Computed values

r2SCAN+rVV10 predicts that hexagonal Zn(0001) deposited on rhombohedral Sr₃P₂O₈(0001) (remark: this method failed a lab check: work of separation) has a work of separation of 0.482 J/m².
r2SCAN+rVV10 gives trigonal Ti₆O(101̄0) deposited on antifluorite K₂S(111), coincidence cell 2 (remark: this method failed a lab check: work of separation) a work of separation of 1.03 J/m².
r2SCAN+rVV10 gives vacancy-ordered double perovskite Cs₂ZrCl₆(111) deposited on hexagonal InN(0001)A a work of separation of 0.835 J/m² and a shortest distance across of 2.84 Å.
r2SCAN+rVV10 gives Cmcm TiSi2(001) on P63/mmc MoSe2(0001) (remark: this method failed a lab check: work of separation) a work of separation of 0.546 J/m².
r2SCAN+rVV10 gives Pnma CsPbBr3(010) on Fm-3m BaO(100) a work of separation of 0.552 J/m², a shortest distance across of 2.20 Å and an interface dipole of 1.91 eV.
r2SCAN+rVV10 predicts that hexagonal Sr(0001) deposited on fcc Cu(100), coincidence cell 4 has a work of separation of 1.89 J/m², a shortest distance across of 2.78 Å and a contact potential of -1.82 eV.
r2SCAN+rVV10 gives hexagonal Nd(0001) deposited on tetragonal CaO₂(001) (remark: this method failed a lab check: work of separation) a work of separation of 9.40 J/m².
r2SCAN+rVV10 gives orthorhombic NiGe(101) deposited on rhombohedral InSe(0001) (remark: this method failed a lab check: work of separation) a work of separation of 0.671 J/m².
r2SCAN+rVV10 predicts that D019 Ti₃Al(101̄0) deposited on orthorhombic BeSiN₂(100) (remark: this method failed a lab check: work of separation) has a work of separation of 3.77 J/m².
r2SCAN+rVV10 predicts that 3C-Ag(100) deposited on cubic MgSe₂(100) (remark: this method failed a lab check: work of separation) has a work of separation of 0.895 J/m².
r2SCAN+rVV10 gives orthorhombic ScSi(010) deposited on tetragonal PdSe(100) (remark: this method failed a lab check: work of separation) a work of separation of 2.72 J/m².
r2SCAN+rVV10 gives P42/mnm MgF2(100) on P42/nmc HfO2(100), fit 2 a work of separation of 1.01 J/m², a shortest distance across of 1.92 Å and an interface dipole of 0.983 eV.
r2SCAN+rVV10 gives P-3m1 Ge2Sb2Te5(0001) on Fm-3m BaF2(111) a work of separation of 0.301 J/m², a shortest distance across of 3.50 Å and an interface dipole of 0.0881 eV.
r2SCAN+rVV10 predicts that P-42m AgIn5Se8(001) on I-42m Cu2ZnGeSe4(001) has a work of separation of 0.736 J/m², a shortest distance across of 2.41 Å and an interface dipole of -0.364 eV.
r2SCAN+rVV10 gives tetragonal CuAl₂(110) deposited on orthorhombic Pd₇Se₄(010) a work of separation of 3.38 J/m², a shortest distance across of 2.38 Å and a contact potential of -0.118 eV.
r2SCAN+rVV10 gives cubic NiAl(110) deposited on rhombohedral KTbS₂(101̄4) (remark: this method failed a lab check: work of separation) a work of separation of 0.922 J/m².
r2SCAN+rVV10 gives hexagonal BaAgSb(101̄0) deposited on rhombohedral AgInO₂(011̄2) a work of separation of 0.695 J/m², a shortest distance across of 2.33 Å and an interface dipole of -0.707 eV.
r2SCAN+rVV10 gives orthorhombic LaYO₃(100) deposited on cubic BaSnO₃(110) a work of separation of 2.80 J/m², a shortest distance across of 2.08 Å and an interface dipole of -0.706 eV.
r2SCAN+rVV10 predicts that the Ru(0001)/CaF₂(111) interface (remark: this method failed a lab check: a work of adhesion's change between two substrates) has a work of separation of 0.590 J/m², a work of adhesion (at most twice the metal's surface energy) of 0.593 J/m² and a contact angle of 145 degrees.
r2SCAN+rVV10 gives tetragonal Sn(100) deposited on cubic Laves phase PrMg₂(110) a work of separation of 2.16 J/m², a shortest distance across of 2.92 Å and a contact potential of 0.756 eV.
r2SCAN+rVV10 gives face-centered cubic Al(111) deposited on hexagonal NbN(101̄0) a work of separation of 2.11 J/m², a shortest distance across of 1.88 Å and a contact potential of -1.47 eV.
r2SCAN+rVV10 gives cubic ZrB₁₂(100) deposited on orthorhombic Na₂S₅(011), coincidence cell 3 (remark: this method failed a lab check: work of separation) a work of separation of 1.69 J/m².
r2SCAN+rVV10 predicts that P63/mmc NiSb(10-10) on Fddd RuAl2(101) (remark: this method failed a lab check: work of separation) has a work of separation of 1.81 J/m².
r2SCAN+rVV10 gives orthorhombic Mo₂C(111) deposited on body-centered cubic Mo(110) a work of separation of 4.81 J/m², a shortest distance across of 2.18 Å and a contact potential of -0.546 eV.
r2SCAN+rVV10 gives Pm-3n Cr3Si(100) on Pm-3n Mo3Ge(100) a work of separation of 4.27 J/m², a shortest distance across of 2.29 Å and a contact potential of 0.0211 eV.
r2SCAN+rVV10 gives orthorhombic WTe₂(001) deposited on tetragonal YSi₂(101) a work of separation of 0.781 J/m², a shortest distance across of 3.07 Å and a contact potential of 1.75 eV.
r2SCAN+rVV10 predicts that hexagonal WN(0001) deposited on trigonal CaMg₂Sb₂(0001), coincidence cell 2 (remark: this method failed a lab check: work of separation) has a work of separation of 2.28 J/m².
r2SCAN+rVV10 predicts that cubic YIr₂(111) deposited on TiSi₂(001) [Fddd] has a work of separation of 3.89 J/m², a shortest distance across of 2.37 Å and a contact potential of -0.0766 eV.
r2SCAN+rVV10 predicts that Pnma NdRhO3(001) on Fm-3m MgO(100) has a work of separation of 0.908 J/m², a shortest distance across of 2.04 Å and an interface dipole of 0.180 eV.
r2SCAN+rVV10 gives L12 Ni₃Si(111) deposited on rhombohedral NaBiO₃(0001) (remark: this method failed a lab check: work of separation) a work of separation of 2.88 J/m².
r2SCAN+rVV10 gives orthorhombic Ni₂Si(001) deposited on trigonal PtSe₂(0001) a work of separation of 1.23 J/m², a shortest distance across of 2.23 Å and a contact potential of -0.238 eV.
r2SCAN+rVV10 gives tetragonal BaTe₃(101) deposited on rhombohedral Al₂O₃(0001) a work of separation of 0.921 J/m², a shortest distance across of 2.64 Å and an interface dipole of -0.331 eV.